DFT results

The band of the antisymmetric N-H stretch of weakly hydrogen-bonded NH2 bonded to Si (3 modes per cell) at the reacting site before the step N-H* + Mo(NtBu)2(NMe2)2 → N-Mo(NtBu)2(NMe2)* + HNMe2 on β-Si3N4(0001) (NH2: 6.0 nm⁻², NH: 6.0 nm⁻²) (1.5 nm² surface cell) was studied in PBEsol (remark: not checked against measurements), where its surface-normal component of the infrared intensity per cell equals 23 km/mol. The Mg-vacancy pair (Mg(B)–V(N)) in c-boron nitride (charge -1, spin 1/2, about Cs symmetry, nucleus: N with 4 B at 1.54 to 1.58 Å, 1.54 Å from the atom with the most spin, mean of 2 alike) was studied in HSE06, where its isotropic part of the nitrogen-14 hyperfine tensor equals 6.54 MHz, its ¹⁴N dipolar HFCC A_dip (A∥ = A_iso + 2A_dip) equals 1.77 MHz, its ¹⁴N quadrupole coupling constant e²qQ/h equals 0.19 MHz, its EFG asymmetry (V_xx − V_yy)/V_zz equals 0.51, its spin density integrated over the atom's Voronoi cell equals 0.029 electrons and its s contribution to the site's PAW-sphere spin magnetisation equals 0.002 electrons. Within rev-vdW-DF2, CH3CH2NH2 adsorbed on the Co/Si-terminated CoSi2(110) surface is found to have a zero-point energy change on adsorption (ΔZPE) of 0.08 eV, an adsorbate net charge from Bader charge analysis of 0.10 e, a work function change upon adsorption at one adsorbate per 1.21 nm² of -0.86 eV and an upper end of the adsorbate's harmonic vibrational spectrum of 3393 cm⁻¹. an added Ni atom in a-Al2SiO5 (charge state 0, averaged over cells) was studied in PBEsol on r2SCAN geometries (remark: not checked against measurements; a learned potential made the glass), where its energy barrier to migrate 10 Å from the most stable site equals 1.54 eV. Within PBEsol on r2SCAN geometries, Zn on Ni's site in Ni3Si (space group Pm-3m) (rich limits set by the pure elements or spontaneous vacancies, ignoring other compounds) (remark: not checked against measurements) is found to have a solution energy of Zn under Ni-rich conditions, relative to bulk Zn of 0.38 eV and a solution energy of Zn under Si-rich conditions, relative to bulk Zn of -0.33 eV. Nd-doped polar orthorhombic HfO2 (Pca2₁) with Nd on 6.25% of cation sites and charge-compensating vacancies on 1.56% of O sites ((111) thin film, in-plane biaxial strain 0%, one Hf30Nd2O63 quasirandom supercell, homogeneous ferroelectric switching along the Pbcm path in which O²⁻ penetrates the cation planes) was studied in LDA (remark: the same calculation in r2SCAN+rVV10 missed its lab check; real films switch at far lower fields), where its E_c,int from the path's maximum slope, forward direction equals 19.4 MV/cm and its intrinsic coercive field from the maximum slope of the switching path, backward equals 18.6 MV/cm. An ordered monolayer of the silanetriol C10H7F17O3Si (O-H* + R-Si(OH)3 → O-Si(OH)2R* + H2O, R = 1H,1H,2H,2H-perfluorodecyl) on α-quartz SiO2(10-10) with 7.6 vicinal silanols per nm² (2-molecule cell, 2.55 molecules/nm²) was studied in rev-vdW-DF2 (remark: the silanes aren't cross-linked), where its count of tail torsion angles in the gauche state equals 0 per cell, its mean number of adsorbate–substrate bonds equals 1 per molecule and its mean molecule–substrate silicon–oxygen bond distance equals 1.68 Å. The band of the antisymmetric C-H stretch of CH2 bonded to two C (mixed with the antisymmetric C-H stretch of CH2 bonded to C and Si; one mode per cell) at the reacting site after the step O-H* + Si(nPr)Cl3 → O-Si(nPr)Cl2* + HCl on HfO2(-111) (monoclinic, hydroxylated, terminal OH 2.3/nm², bridging OH 2.3/nm²) (1.3 nm² surface cell) was studied in PBEsol (remark: such values missed their lab check in r2SCAN+rVV10; the product may have lower forms), where its ν̃_harm equals 2974 cm⁻¹. Within r2SCAN, a Zn atom (with a share of the trapped electrons; neighbours O at 2.09, 2.10 and 2.12 Å; nearest metal Zn at 2.61 Å; 1.65 Å from the defect) at an O vacancy holding one H (charge -1; as H on metal; the missing O was bonded to 4 Zn; nearest metals Zn at 1.6 Å, Zn at 1.6 Å, Zn at 1.8 Å, Zn at 2.1 Å and Zn at 3.3 Å) in amorphous In-Zn mixed oxide with a molar In-to-Zn ratio of 1:2 (remark: such values missed their lab check; a learned potential made the glass; it may ionize in a larger cell; metals trap two of the electrons, and in HSE06 such forms are almost never as stable as charge +1; the sign means little, as η is near 1) is found to have a ⁶⁷Zn quadrupole coupling C_Q (eQV_zz/h) of -9.3 MHz and an electric-field-gradient (EFG) asymmetry η of 0.98. Within harmonic transition-state theory on r2SCAN+rVV10//rev-vdW-DF2, the reaction HCl* → Cl* + H* on Ni/Si-terminated NiSi(111) precovered with 6.9 Cl per nm² (1.16 nm² cell) (remark: the same calculation in rev-vdW-DF2 missed its lab check on clean surfaces' barriers) is found to have a log10(k_1/s⁻¹), forward step, T = 200 °C of 6.1, a log10(k_1/s⁻¹), forward step, T = 300 °C of 7.1, a log10(k_1/s⁻¹), forward step, T = 400 °C of 7.8 and a log10 γ (reaction probability per gas-phase collision with the surface, no blocking by the layer, 300 °C) of -4.8. An ordered monolayer of the carboxylic acid C13H23F3O2 (R-COOH → RCOO* + ½ H2, R = 12,12,12-trifluorododecyl) on adsorbate-free Co(0001) surface (1-molecule cell, 4.76 molecules/nm²) was studied in rev-vdW-DF2 (remark: not checked against measurements; uncertain by about 0.2 μB), where its Δμ_spin of the ferromagnetic slab (coated − uncoated) equals -0.1 μB per molecule. Within ωB97X-D3(BJ), the homogeneous gas-phase protolytic reaction between WHCl5 and H2 producing WH2Cl4 and HCl is found to have a molar activation entropy from infinitely separated reactants along the singlet reaction path at 1 bar and 298 K of -120.6 J/(mol K) and a ΔE_ZPE (singlet TS minus separated reactants) of 9.5 kJ/mol.